Simulation summary

Calculations on tetragonal Sn2PdIrSr (#129) with r²SCAN yield an absorptive part of the interband relative permittivity at 3 eV of 7.9 and an absorptive part of the interband relative permittivity at 5 eV of 6.1.
With r²SCAN, we obtain for VMoIrSi (F-43m) an absorptive part of the interband relative permittivity at 0.5 eV of 4.9, an absorptive part of the interband relative permittivity at 0.75 eV of 5.3, an absorptive part of the interband relative permittivity at 1 eV of 10, an absorptive part of the interband relative permittivity at 1.25 eV of 18, an absorptive part of the interband relative permittivity at 1.5 eV of 34 and an absorptive part of the interband relative permittivity at 2 eV of 39.
With r²SCAN, we obtain for rhombohedral AgRhLa2 (#166) an absorptive part of the interband relative permittivity at 3 eV of 13 and an absorptive part of the interband relative permittivity at 5 eV of 5.6.
With r²SCAN, we obtain for ThRu3C (Pm-3m) an absorptive part of the interband relative permittivity at 0.5 eV of 32, an absorptive part of the interband relative permittivity at 0.75 eV of 32, an absorptive part of the interband relative permittivity at 1 eV of 23, an absorptive part of the interband relative permittivity at 1.25 eV of 17, an absorptive part of the interband relative permittivity at 1.5 eV of 16 and an absorptive part of the interband relative permittivity at 2 eV of 16.
Calculations on tetragonal Fe2WV3 (#123) with r²SCAN yield an absorptive part of the interband relative permittivity at 3 eV of 22 and an absorptive part of the interband relative permittivity at 5 eV of 12.
Calculations on tetragonal PdScCa (#129) with r²SCAN yield an absorptive part of the interband relative permittivity at 0.5 eV of 34, an absorptive part of the interband relative permittivity at 0.75 eV of 27, an absorptive part of the interband relative permittivity at 1 eV of 21, an absorptive part of the interband relative permittivity at 1.25 eV of 24, an absorptive part of the interband relative permittivity at 1.5 eV of 22 and an absorptive part of the interband relative permittivity at 2 eV of 12.
With r²SCAN, we obtain for La4IrAg3 (P4/mmm) an absorptive part of the interband relative permittivity at 3 eV of 9.9 and an absorptive part of the interband relative permittivity at 5 eV of 6.6.
Calculations on PdZn2In (P63/mmc) with r²SCAN yield an absorptive part of the interband relative permittivity at 3 eV of 12 and an absorptive part of the interband relative permittivity at 5 eV of 5.4.